r2SCAN+rVV10 run on TaTe₄I in P1̄, #2 finished: bulk modulus K = 21 GPa
r²SCAN run on Gd3NSe3 in Pnma finished: bulk modulus K = 62 GPa